Compound	Case	Functional	Remark	Result
monolayer GaTe on RuAl(110)	-	r²SCAN+rVV10 with HSE06 band edges	this method failed a lab check: a barrier's change between two contacts, against spectra	n-type barrier height 0.816 eV; p-type barrier height 1.307 eV
Si-for-Al or Si-for-Ga substitution at the heterointerface of Al0.25Ga0.75N on (0001)-oriented GaN	2.85×10¹⁴ per cm²	r2SCAN	-	impurity segregation energy (interface minus bulk GaN) 0.04 eV; impurity segregation energy (interface minus bulk Al0.25Ga0.75N) 0.00 eV; ΔE for solute transfer (bulk GaN → bulk Al0.25Ga0.75N) 0.04 eV